Relaxed structures from a DFT study of interstitial O near the interface of Al2O3 on GaN(0001)

They can include metastable forms and reference structures, such as a clean host or a free molecule. Learned potentials proposed many of the starting structures, and made any amorphous part.

A periodic cell (Al52Ga75H4N75O80, charge +1, net moment 1 μB), relaxed in r2SCAN:
286
Lattice="11.4785 0 0 -0.4415 11.47 0 -0.3313 -0.3754 23.6772" pbc="T T T"
N 7.847 5.491 0.023
N 0.797 10.071 0.027
N 0.356 1.65 0.127
N 8.709 2.435 0.061
N 2.534 3.991 0.058
N 10.947 4.772 0.114
N 6.962 8.545 0.145
N 6.529 0.16 0.217
N 4.746 6.257 0.164
N 1.689 7.064 0.225
N 3.904 9.358 0.181
N 10.044 7.834 0.276
N 9.153 10.88 0.27
Ga 10.465 2.94 0.642
Ga 5.158 1.477 0.66
Ga 2.161 2.184 0.68
Ga 7.351 3.729 0.65
Ga 4.315 4.459 0.74
Ga 1.251 5.245 0.732
Ga 9.551 6.017 0.748
Ga 2.546 10.62 0.731
Ga 8.288 0.715 0.823
Ga 6.549 6.745 0.764
Ga 3.485 7.57 0.807
Ga 0.343 8.347 0.819
Ga 5.667 9.818 0.814
Ga 10.967 11.314 0.774
Ga 8.679 9.079 0.872
N 10.483 2.873 2.59
N 5.184 1.44 2.656
N 2.107 2.201 2.661
N 7.401 3.725 2.664
N 4.302 4.485 2.711
N 1.238 5.263 2.701
N 9.608 6.018 2.723
N 6.535 6.778 2.731
N 3.438 7.557 2.747
N 2.542 10.62 2.701
N 10.955 11.347 2.72
N 8.276 0.671 2.754
N 0.357 8.316 2.761
N 8.723 9.08 2.798
N 5.648 9.845 2.752
Ga 10.927 4.68 2.988
Ga 3.432 0.935 3.333
Ga 0.357 1.665 3.321
Ga 8.716 2.459 3.328
Ga 5.641 3.211 3.321
Ga 4.763 6.269 3.349
Ga 6.498 0.175 3.351
Ga 2.542 3.972 3.35
Ga 7.845 5.491 3.352
Ga 1.677 7.042 3.385
Ga 10.064 7.806 3.383
Ga 6.956 8.564 3.398
Ga 3.871 9.355 3.359
Ga 0.803 10.099 3.389
Ga 9.176 10.876 3.379
O 10.831 4.173 4.856
N 6.497 0.174 5.304
N 3.423 0.951 5.296
N 0.373 1.61 5.294
N 8.693 2.42 5.3
N 5.659 3.228 5.287
N 2.54 3.992 5.322
N 7.86 5.525 5.313
N 4.761 6.293 5.309
N 1.72 7.098 5.338
N 10.057 7.892 5.338
N 6.966 8.591 5.346
N 3.88 9.38 5.312
N 0.807 10.088 5.336
N 9.181 10.903 5.334
N 11.066 5.224 5.674
Ga 5.185 1.453 5.946
Ga 4.342 4.495 5.927
Ga 8.243 0.648 5.961
Ga 2.102 2.203 5.979
Ga 10.438 2.648 6.012
Ga 7.418 3.739 5.956
Ga 6.516 6.803 5.954
Ga 3.476 7.611 5.957
Ga 0.362 8.328 6.001
Ga 8.727 9.142 5.98
Ga 5.634 9.874 5.962
Ga 2.555 10.641 5.973
Ga -0.512 11.322 5.993
Ga 1.454 5.365 6.111
Ga 9.474 6.224 6.073
N -0.07 -0.09 7.948
N 8.297 0.681 7.912
N 5.181 1.459 7.892
N 2.101 2.212 7.937
N 10.526 2.964 7.905
N 7.425 3.753 7.901
N 4.324 4.518 7.871
N 6.544 6.823 7.897
N 3.439 7.591 7.906
N 8.767 9.11 7.93
N 5.641 9.892 7.907
N 2.539 10.639 7.921
N 1.271 5.287 8.036
N 9.585 6.067 7.984
N 0.354 8.32 7.953
Ga 5.645 3.239 8.509
Ga 4.772 6.31 8.501
Ga 6.982 8.627 8.528
Ga 6.514 0.212 8.564
Ga 3.431 0.938 8.588
Ga 0.366 1.671 8.643
Ga 8.732 2.463 8.553
Ga 2.603 3.971 8.586
Ga 10.916 4.776 8.563
Ga 7.825 5.537 8.597
Ga 1.7 7.098 8.629
Ga 10.074 7.831 8.634
Ga 3.875 9.38 8.552
Ga 0.801 10.095 8.627
Ga 9.196 10.894 8.593
N 5.642 3.263 10.43
N 4.787 6.33 10.419
N 6.496 0.26 10.506
N 3.405 0.935 10.539
N 8.751 2.465 10.478
N 2.616 3.98 10.531
N 10.884 4.753 10.536
N 7.815 5.54 10.543
N 6.996 8.674 10.456
N 3.862 9.388 10.487
N 9.223 10.899 10.534
N 0.353 1.649 10.626
N 1.708 7.05 10.593
N 10.08 7.774 10.57
N 0.809 10.033 10.585
Ga 1.233 5.227 11.009
Ga 10.484 2.943 11.148
Ga 7.398 3.725 11.065
Ga 4.393 4.566 11.086
Ga 6.514 6.88 11.09
Ga 3.503 7.602 11.107
Ga 8.774 9.126 11.117
Ga 5.642 9.934 11.071
Ga 8.286 0.682 11.186
Ga 5.154 1.53 11.173
Ga 2.134 2.219 11.224
Ga 2.547 10.624 11.216
Ga 9.543 6.03 11.284
Ga 0.349 8.258 11.287
Ga -0.505 11.282 11.31
H 8.323 0.634 12.717
O 1.093 5.039 12.835
O 6.596 7.396 12.847
O 4.793 1.949 12.94
O 7.322 3.366 12.879
O 4.792 4.791 12.921
O 3.896 7.517 12.901
O 9.078 8.979 12.94
O 5.347 10.006 12.883
O 1.831 2.46 13.054
O 10.395 3.012 13.078
O 9.045 6.138 13.136
O -0.242 10.719 13.1
O 2.563 10.844 13.094
O 0.231 7.867 13.181
Al 8.153 7.68 13.68
Al 5.606 3.313 13.751
Al 0.505 3.603 13.799
Al 5.308 8.392 13.82
Al 8.73 2.903 13.891
Al 4.039 6.073 13.927
Al 0.842 6.386 13.947
Al 4.173 10.9 13.94
Al 10.576 9.214 14.088
Al 1.139 11.153 14.316
Al 2.837 2.412 14.539
O 8.655 1.332 14.756
O -0.287 5.234 14.828
O 2.434 6.198 14.76
Al 9.344 5.736 14.916
O 6.97 8.629 14.865
O 5.532 0.482 15.01
O 4.117 3.608 14.991
O 4.255 9.428 14.975
O 5.088 6.863 15.073
O 9.649 7.626 15.107
O 0.417 0.795 15.18
O 3.039 0.752 15.22
O 6.652 2.982 15.229
O 8.98 4.018 15.188
O 0.714 9.637 15.237
O 9.446 10.25 15.234
Al 10.145 0.507 15.379
O 1.355 3.159 15.368
Al 7.023 1.179 15.595
O 7.536 5.948 15.652
Al 7.961 9.648 15.957
Al 6.507 7.322 16.135
Al 7.461 4.227 16.288
Al 4.497 0.845 16.498
Al 2.427 6.497 16.508
Al 0.622 1.984 16.641
Al -0.151 5.07 16.631
O 7.249 11.102 16.565
Al 4.342 3.968 16.722
Al 4.074 9.164 16.663
O 2.593 8.22 16.847
O 10.325 1.448 16.851
O 0.748 6.51 16.888
Al 0.98 9.099 16.89
O 9.737 5.826 16.967
Al 9.622 7.611 17.022
O 7.973 8.274 17.093
O 6.139 1.449 17.21
O 3.803 2.373 17.267
O 5.918 4.534 17.361
O 3.222 5.213 17.416
O 5.332 8.063 17.353
O 10.771 8.899 17.437
O -0.006 3.565 17.517
O 3.975 10.759 17.46
O 8.497 3.825 17.775
Al 9.546 2.461 18.032
Al 7.133 0.375 18.083
O 1.512 1.405 18.128
O 1.557 9.856 18.474
Al 9.055 5.364 18.698
O 8.482 1.192 18.764
Al 3.273 2.315 18.949
O 9.696 7.222 19.011
Al 5.069 7.679 19.063
Al 10.268 9.304 19.115
Al 1.53 -0.023 19.206
Al 5.881 4.641 19.186
O 5.901 10.793 19.252
O -0.632 11.021 19.303
Al 0.301 3.466 19.387
O 2.124 3.677 19.363
Al 2.924 5.319 19.369
O 4.641 6.014 19.421
O 3.745 8.813 19.428
O 8.678 10.122 19.352
Al 4.088 10.654 19.357
O 10.554 2.196 19.504
O 10.692 4.954 19.476
O 1.667 6.64 19.454
O 3.39 0.603 19.6
Al 1.943 8.444 19.645
Al 9.857 0.496 19.668
O 4.784 3.281 19.653
O 7.523 5.211 19.699
Al -0.196 6.667 19.817
O 6.497 8.089 19.936
Al 7.109 9.683 19.858
O 0.114 8.505 20.079
O 1.576 -0.283 21.138
O 6.705 2.073 21.302
O 0.526 3.61 21.315
O 3.036 5.138 21.301
O 3.977 10.62 21.324
O 9.312 0.624 21.399
O 3.404 2.279 21.548
Al 5.222 2.936 21.525
O 5.795 4.763 21.525
O 2.039 8.643 21.468
O 8.946 3.851 21.57
Al 7.589 5.128 21.628
O 10.788 6.322 21.562
O 7.234 9.753 21.631
Al 3.165 0.452 21.666
O 8.02 6.914 21.722
O 4.828 7.636 21.743
O 10.023 9.264 21.731
Al 2.233 3.634 21.838
Al 0.475 9.583 21.753
Al 8.319 2.12 21.851
Al 10.595 4.519 21.884
Al 6.628 8.063 21.878
Al 4.472 5.892 21.974
Al 3.664 8.999 22
Al 9.626 7.53 22.124
Al 8.758 10.475 22.126
H 0.05 1.217 22.784
H 6.226 -0.246 22.872
H 1.363 6.741 22.883
N 3.093 0.503 23.645
N 5.259 2.857 23.643

A periodic cell (Al52Ga75H4N75O80, charge +1, net moment 1 μB), relaxed in r2SCAN:
286
Lattice="11.4785 0 0 -0.4415 11.47 0 -0.3313 -0.3754 23.6772" pbc="T T T"
N 7.851 5.516 0.024
N 0.791 10.107 0.021
N 8.733 2.473 0.097
N 2.527 4.02 0.064
N 10.948 4.808 0.114
N 6.959 8.569 0.142
N 6.529 0.188 0.212
N 0.331 1.706 0.179
N 4.745 6.279 0.156
N 1.685 7.088 0.23
N 3.902 9.384 0.177
N 10.042 7.857 0.277
N 9.15 10.903 0.266
Ga 7.342 3.756 0.642
Ga 5.152 1.5 0.657
Ga 2.159 2.21 0.677
Ga 10.467 3.025 0.734
Ga 4.31 4.485 0.735
Ga 2.541 10.645 0.727
Ga 8.29 0.739 0.817
Ga 1.236 5.269 0.752
Ga 9.56 6.035 0.761
Ga 6.547 6.768 0.756
Ga 3.484 7.593 0.797
Ga 0.34 8.38 0.81
Ga 5.665 9.844 0.809
Ga 10.96 11.35 0.771
Ga 8.677 9.103 0.868
N 7.378 3.754 2.646
N 8.276 0.698 2.746
N 5.177 1.46 2.654
N 2.111 2.223 2.653
N 10.493 3.002 2.72
N 4.3 4.508 2.705
N 1.244 5.296 2.711
N 9.596 6.055 2.727
N 6.527 6.804 2.722
N 3.44 7.584 2.739
N 5.645 9.869 2.748
N 2.535 10.645 2.697
N 10.947 11.392 2.717
N 0.354 8.356 2.75
N 8.718 9.115 2.795
Ga 10.95 4.81 3.213
Ga 6.496 0.198 3.348
Ga 3.426 0.956 3.335
Ga 0.363 1.703 3.314
Ga 8.684 2.491 3.302
Ga 5.63 3.231 3.318
Ga 2.547 3.99 3.338
Ga 7.83 5.513 3.334
Ga 4.759 6.291 3.342
Ga 1.679 7.081 3.365
Ga 10.059 7.842 3.363
Ga 6.952 8.586 3.39
Ga 3.865 9.38 3.352
Ga 0.794 10.138 3.389
Ga 9.175 10.907 3.38
O 10.976 4.879 5.194
N 6.5 0.19 5.298
N 3.4 0.965 5.302
N 0.327 1.73 5.278
N 8.691 2.468 5.258
N 5.637 3.237 5.285
N 2.517 3.996 5.308
N 7.867 5.513 5.297
N 4.76 6.298 5.3
N 1.666 7.077 5.315
N 10.074 7.837 5.316
N 6.97 8.594 5.336
N 3.859 9.378 5.304
N 0.777 10.141 5.337
N 9.186 10.905 5.334
Ga 10.448 3.01 5.715
Ga 5.173 1.457 5.941
Ga 4.316 4.508 5.92
Ga 6.53 6.802 5.942
Ga 3.448 7.595 5.94
Ga 5.628 9.874 5.946
Ga 11.382 -0.054 6.006
Ga 8.266 0.673 5.95
Ga 2.071 2.218 5.993
Ga 7.401 3.738 5.951
Ga 1.314 5.322 5.996
Ga 9.564 6.111 5.966
Ga 0.353 8.357 5.982
Ga 8.742 9.12 5.965
Ga 2.542 10.65 5.973
N 10.673 3.519 7.484
N 8.212 0.574 7.893
N 5.171 1.45 7.888
N 7.433 3.714 7.899
N 4.318 4.508 7.861
N 1.329 5.36 7.936
N 9.612 6.112 7.889
N 6.565 6.792 7.883
N 3.469 7.595 7.884
N 0.37 8.313 7.933
N 8.763 9.109 7.911
N 5.622 9.846 7.888
N 2.544 10.636 7.924
N 2.079 2.201 7.957
N -0.494 11.321 7.961
N 10.406 2.476 8.291
Ga 5.631 3.234 8.503
Ga 4.787 6.299 8.483
Ga 6.985 8.605 8.507
Ga 3.873 9.368 8.544
Ga 6.461 0.149 8.552
Ga 3.434 0.937 8.595
Ga 8.557 2.303 8.619
Ga 2.58 3.98 8.558
Ga 11.021 5.005 8.575
Ga 7.873 5.51 8.557
Ga 1.744 7.12 8.591
Ga 10.074 7.857 8.592
Ga 0.817 10.059 8.629
Ga 9.19 10.885 8.585
Ga 0.468 1.51 8.807
N 5.642 3.255 10.422
N 4.796 6.317 10.403
N 7.002 8.657 10.437
N 6.485 0.227 10.492
N 3.416 0.925 10.547
N 8.698 2.412 10.54
N 2.611 3.966 10.514
N 10.902 4.747 10.502
N 7.838 5.524 10.511
N 10.088 7.756 10.538
N 3.858 9.37 10.483
N 9.229 10.887 10.533
N 1.716 7.033 10.563
N 0.818 10.01 10.591
N 0.405 1.584 10.753
Ga 1.248 5.217 11.012
Ga 10.485 2.905 11.072
Ga 7.389 3.724 11.077
Ga 4.39 4.556 11.071
Ga 6.528 6.862 11.066
Ga 3.509 7.583 11.098
Ga 8.781 9.106 11.098
Ga 5.64 9.904 11.062
Ga 8.264 0.622 11.225
Ga 5.172 1.514 11.165
Ga 2.552 10.613 11.225
Ga 2.172 2.21 11.28
Ga 9.551 6.019 11.275
Ga 0.356 8.235 11.271
Ga -0.502 11.24 11.352
H 8.246 0.495 12.75
O 1.089 5.049 12.83
O 6.596 7.377 12.828
O 4.843 1.928 12.928
O 7.32 3.398 12.895
O 4.774 4.775 12.908
O 3.888 7.493 12.895
O 9.082 8.963 12.922
O 5.349 9.977 12.873
O 10.392 3.032 13.038
O 1.86 2.502 13.096
O 9.049 6.132 13.125
O -0.237 10.692 13.123
O 2.57 10.857 13.107
O 0.236 7.863 13.171
Al 5.602 3.311 13.746
Al 8.149 7.672 13.664
Al 0.487 3.613 13.79
Al 5.304 8.365 13.811
Al 8.746 2.919 13.873
Al 4.028 6.05 13.928
Al 0.841 6.39 13.946
Al 4.192 10.88 13.928
Al 10.574 9.201 14.089
Al 1.14 11.16 14.331
Al 2.798 2.445 14.612
O 8.647 1.345 14.735
O -0.294 5.241 14.818
O 2.427 6.198 14.767
Al 9.343 5.738 14.913
O 6.969 8.617 14.851
O 5.517 0.473 15.011
O 4.103 3.631 14.997
O 4.256 9.412 14.968
O 5.091 6.847 15.061
O 9.659 7.628 15.099
O 0.398 0.809 15.165
O 6.632 2.989 15.239
O 8.986 4.015 15.188
O 0.722 9.646 15.249
O 9.438 10.246 15.221
O 3.008 0.779 15.257
Al 10.127 0.505 15.369
O 1.307 3.187 15.397
Al 7.012 1.185 15.584
O 7.54 5.946 15.637
Al 7.953 9.644 15.944
Al 6.506 7.315 16.127
Al 7.465 4.228 16.288
Al 4.486 0.847 16.5
Al 2.416 6.492 16.517
O 7.25 11.106 16.55
Al 0.592 1.973 16.648
Al -0.16 5.044 16.621
Al 4.358 3.982 16.729
Al 4.067 9.159 16.658
O 10.305 1.424 16.855
O 0.747 6.467 16.913
O 2.58 8.219 16.854
Al 0.984 9.126 16.902
O 9.733 5.826 16.96
Al 9.627 7.612 17.02
O 7.973 8.272 17.081
O 6.132 1.445 17.203
O 3.806 2.388 17.27
O 5.327 8.059 17.345
O 5.929 4.553 17.368
O 3.236 5.223 17.423
O 10.776 8.903 17.436
O -0.063 3.545 17.529
O 3.965 10.756 17.452
O 8.494 3.829 17.777
Al 9.558 2.473 18.032
Al 7.14 0.381 18.073
O 1.499 1.409 18.12
O 1.559 9.874 18.481
Al 9.058 5.368 18.695
O 8.48 1.204 18.764
Al 3.284 2.334 18.956
O 9.697 7.229 19.002
Al 5.068 7.688 19.059
Al 10.264 9.312 19.113
Al 1.523 -0.006 19.209
Al 5.888 4.656 19.195
O 5.897 10.804 19.241
O 8.674 10.131 19.349
Al 4.083 10.665 19.349
O -0.637 11.028 19.306
Al 0.296 3.471 19.396
O 2.119 3.689 19.351
Al 2.923 5.331 19.369
O 4.643 6.026 19.431
O 3.744 8.823 19.426
O 10.552 2.199 19.517
O 10.693 4.963 19.48
O 1.671 6.654 19.46
O 3.39 0.62 19.593
Al 1.942 8.456 19.648
Al 9.851 0.507 19.672
O 4.796 3.29 19.658
O 7.53 5.224 19.703
Al -0.195 6.677 19.812
O 6.496 8.102 19.932
Al 7.103 9.698 19.855
O 0.111 8.516 20.076
O 1.574 -0.261 21.134
O 6.72 2.096 21.337
O 0.528 3.623 21.319
O 3.036 5.149 21.298
O 3.975 10.639 21.318
O 9.313 0.641 21.407
O 3.402 2.299 21.544
Al 5.229 2.953 21.534
O 5.8 4.781 21.524
O 2.035 8.665 21.469
O 8.952 3.871 21.578
Al 7.595 5.147 21.631
O 10.789 6.339 21.56
O 7.229 9.772 21.628
Al 3.163 0.472 21.66
O 8.019 6.935 21.72
O 4.826 7.657 21.742
O 10.02 9.28 21.728
Al 0.47 9.607 21.747
Al 2.232 3.653 21.848
Al 8.34 2.144 21.877
Al 10.599 4.538 21.889
Al 6.627 8.082 21.876
Al 4.473 5.91 21.964
Al 3.662 9.02 21.996
Al 9.626 7.546 22.124
Al 8.755 10.489 22.124
H -0.022 1.312 22.834
H 6.223 -0.218 22.867
H 1.354 6.752 22.886
N 3.088 0.527 23.639
N 5.251 2.879 23.638

A periodic cell (Al52Ga75H4N75O80, charge +1, net moment 1 μB), relaxed in r2SCAN:
286
Lattice="11.4785 0 0 -0.4415 11.47 0 -0.3313 -0.3754 23.6772" pbc="T T T"
N 7.852 5.521 0.035
N 0.79 10.102 0.031
N 8.741 2.469 0.1
N 2.525 4.014 0.077
N 10.959 4.789 0.107
N 4.714 6.278 0.116
N 6.957 8.596 0.11
N 6.536 0.198 0.225
N 0.335 1.698 0.194
N 1.668 7.074 0.243
N 3.9 9.381 0.175
N 10.04 7.854 0.271
N 9.15 10.902 0.28
Ga 7.35 3.745 0.641
Ga 5.157 1.506 0.669
Ga 2.159 2.204 0.694
Ga 4.314 4.487 0.73
Ga 9.592 6.025 0.743
Ga 6.508 6.799 0.678
Ga 2.542 10.642 0.732
Ga 8.297 0.746 0.845
Ga 10.471 3.014 0.752
Ga 1.229 5.253 0.781
Ga 3.468 7.591 0.79
Ga 0.334 8.375 0.821
Ga 5.661 9.854 0.807
Ga 10.961 11.345 0.789
Ga 8.673 9.096 0.867
N 6.44 6.873 2.606
N 5.19 1.477 2.668
N 2.111 2.212 2.671
N 10.502 2.976 2.734
N 7.409 3.759 2.655
N 4.314 4.506 2.704
N 1.234 5.269 2.747
N 9.647 6.025 2.711
N 3.407 7.587 2.733
N 5.633 9.89 2.747
N 2.533 10.643 2.701
N 10.946 11.382 2.737
N 8.288 0.708 2.777
N 0.339 8.344 2.762
N 8.711 9.089 2.8
Ga 7.801 5.609 3.092
Ga 3.44 0.951 3.334
Ga 5.662 3.25 3.333
Ga 2.566 3.977 3.347
Ga 10.948 4.749 3.288
Ga 4.732 6.3 3.327
Ga 6.503 0.208 3.361
Ga 0.362 1.694 3.352
Ga 8.718 2.502 3.378
Ga 1.659 7.064 3.377
Ga 10.047 7.808 3.377
Ga 6.93 8.592 3.383
Ga 3.859 9.376 3.353
Ga 0.794 10.123 3.39
Ga 9.172 10.884 3.39
N 7.561 5.963 4.923
N 6.513 0.205 5.316
N 3.431 0.94 5.299
N 0.368 1.678 5.316
N 8.785 2.361 5.338
N 5.685 3.235 5.308
N 2.583 3.958 5.313
O 11.114 4.681 5.337
N 4.63 6.316 5.287
N 1.619 7.039 5.334
N 10.084 7.769 5.337
N 6.916 8.662 5.332
N 3.845 9.37 5.313
N 0.788 10.106 5.338
N 9.2 10.819 5.341
N 8.33 5.071 5.572
Ga 4.354 4.505 5.932
Ga 6.325 6.93 5.942
Ga 8.301 0.592 5.974
Ga 5.18 1.453 5.958
Ga 2.121 2.188 5.985
Ga 10.512 2.855 6.014
Ga 1.382 5.261 6.02
Ga 3.371 7.603 5.955
Ga 0.345 8.343 5.999
Ga 8.722 9.039 5.971
Ga 5.598 9.916 5.963
Ga 2.54 10.641 5.976
Ga 10.949 11.36 5.996
Ga 7.426 3.513 6.098
Ga 9.846 6.029 6.057
N 8.301 0.631 7.927
N 5.174 1.434 7.904
N 2.103 2.188 7.942
N 10.526 2.939 7.946
N 4.327 4.495 7.876
N 6.543 6.788 7.858
N 3.423 7.566 7.901
N 0.354 8.306 7.947
N 8.77 9.055 7.92
N 5.629 9.871 7.909
N 2.534 10.62 7.924
N -0.073 -0.111 7.95
N 7.412 3.656 8.008
N 1.236 5.244 7.958
N 9.676 6.004 7.961
Ga 7.859 5.494 8.519
Ga 4.769 6.286 8.498
Ga 6.979 8.6 8.515
Ga 6.512 0.187 8.576
Ga 3.428 0.914 8.599
Ga 0.365 1.644 8.647
Ga 8.758 2.393 8.604
Ga 5.617 3.203 8.558
Ga 2.591 3.958 8.563
Ga 10.94 4.714 8.631
Ga 1.682 7.052 8.598
Ga 10.083 7.788 8.622
Ga 3.863 9.356 8.55
Ga 0.799 10.075 8.627
Ga 9.2 10.845 8.589
N 4.788 6.311 10.412
N 6.992 8.652 10.442
N 6.488 0.241 10.519
N 3.404 0.913 10.549
N 8.759 2.421 10.524
N 5.627 3.239 10.468
N 2.609 3.965 10.514
N 7.827 5.521 10.495
N 3.855 9.364 10.484
N 9.223 10.866 10.53
N 0.355 1.619 10.632
N 10.893 4.72 10.581
N 1.703 7.017 10.568
N 10.079 7.742 10.559
N 0.808 10.006 10.583
Ga 1.24 5.206 11.031
Ga 7.402 3.707 11.052
Ga 4.382 4.553 11.09
Ga 6.523 6.853 11.072
Ga 3.498 7.578 11.098
Ga 8.774 9.095 11.106
Ga 5.635 9.908 11.069
Ga 8.283 0.636 11.21
Ga 5.145 1.508 11.201
Ga 2.132 2.2 11.218
Ga 10.492 2.905 11.18
Ga 2.543 10.599 11.219
Ga 9.538 6.006 11.283
Ga 0.347 8.229 11.274
Ga -0.506 11.253 11.308
H 8.304 0.54 12.739
O 6.591 7.381 12.831
O 7.324 3.365 12.876
O 4.788 4.79 12.918
O 1.125 5.029 12.855
O 3.884 7.5 12.895
O 9.077 8.957 12.929
O 5.334 9.989 12.88
O 4.765 1.956 12.965
O 1.836 2.451 13.046
O 10.407 3.001 13.101
O 9.038 6.123 13.134
O -0.244 10.704 13.097
O 2.56 10.83 13.094
O 0.233 7.851 13.171
Al 8.144 7.667 13.672
Al 5.611 3.322 13.751
Al 0.522 3.592 13.809
Al 5.3 8.377 13.813
Al 8.731 2.909 13.898
Al 4.031 6.062 13.931
Al 4.167 10.887 13.948
Al 0.848 6.382 13.953
Al 10.572 9.201 14.082
Al 1.137 11.143 14.31
Al 2.868 2.401 14.513
O 8.658 1.333 14.749
O -0.282 5.231 14.831
O 2.434 6.205 14.774
Al 9.347 5.737 14.919
O 6.968 8.623 14.853
O 5.542 0.471 15.005
O 4.124 3.623 14.991
O 4.252 9.416 14.977
O 5.091 6.858 15.064
O 9.655 7.625 15.101
O 3.054 0.744 15.213
O 0.422 0.788 15.173
O 6.658 2.985 15.225
O 8.983 4.02 15.194
O 0.714 9.628 15.232
O 9.444 10.248 15.22
Al 10.148 0.504 15.371
O 1.38 3.145 15.363
Al 7.028 1.177 15.587
O 7.535 5.949 15.646
Al 7.958 9.647 15.944
Al 6.505 7.322 16.131
Al 7.462 4.23 16.291
Al 4.505 0.847 16.494
Al 2.423 6.505 16.518
Al 0.632 1.981 16.631
Al -0.156 5.075 16.635
O 7.256 11.103 16.559
Al 4.343 3.976 16.722
Al 4.072 9.167 16.668
O 10.331 1.447 16.842
O 0.744 6.511 16.898
O 2.588 8.228 16.856
Al 0.979 9.11 16.891
O 9.733 5.832 16.961
Al 9.622 7.618 17.023
O 7.97 8.277 17.082
O 6.147 1.454 17.2
O 3.814 2.378 17.265
O 5.92 4.542 17.363
O 3.231 5.226 17.421
O 5.328 8.06 17.351
O 10.769 8.912 17.434
O -0.012 3.563 17.506
O 3.977 10.765 17.458
O 8.501 3.831 17.776
Al 9.561 2.471 18.022
Al 7.145 0.386 18.076
O 1.518 1.408 18.118
O 1.554 9.87 18.474
Al 9.059 5.37 18.695
O 8.49 1.206 18.759
Al 3.281 2.325 18.946
O 9.695 7.228 19.003
Al 5.068 7.69 19.066
Al 10.274 9.325 19.11
Al 1.534 -0.008 19.207
Al 5.886 4.647 19.19
O 5.904 10.813 19.246
O 2.127 3.685 19.339
O 8.684 10.14 19.336
O -0.627 11.038 19.309
Al 0.308 3.475 19.38
Al 2.918 5.328 19.364
O 4.642 6.025 19.437
O 3.745 8.829 19.426
Al 4.091 10.67 19.356
O 10.561 2.208 19.5
O 10.703 4.965 19.463
O 1.669 6.656 19.452
O 3.392 0.618 19.6
Al 1.94 8.459 19.645
Al 9.861 0.515 19.672
O 4.798 3.281 19.658
O 7.528 5.222 19.698
Al -0.196 6.679 19.811
Al 7.116 9.706 19.845
O 6.503 8.111 19.924
O 0.11 8.517 20.077
O 1.579 -0.264 21.14
O 6.726 2.096 21.34
O 0.534 3.62 21.309
O 3.024 5.142 21.284
O 3.98 10.64 21.324
O 9.325 0.646 21.408
Al 5.231 2.95 21.534
O 5.8 4.78 21.522
O 2.035 8.663 21.467
O 3.404 2.298 21.555
O 8.954 3.872 21.575
Al 7.596 5.147 21.624
O 10.785 6.333 21.557
O 7.242 9.784 21.614
Al 3.166 0.472 21.67
O 8.017 6.935 21.715
O 4.828 7.661 21.724
O 10.022 9.284 21.733
Al 0.472 9.607 21.755
Al 8.345 2.144 21.881
Al 2.231 3.648 21.859
Al 10.606 4.528 21.887
Al 4.463 5.912 21.929
Al 6.63 8.096 21.856
Al 3.662 9.02 21.996
Al 9.625 7.547 22.119
Al 8.76 10.496 22.134
H -0.018 1.303 22.849
H 6.24 -0.2 22.88
H 1.327 6.722 22.899
N 5.257 2.881 23.64
N 3.092 0.526 23.651
